When Hf2RhAu3 (P4mm) (ε = +1% along [110], all other strain components zero) is calculated with SevenNet-0 (machine-learned potential) (remark: without LO-TO splitting), the top zone-centre optical mode is 157 cm-1.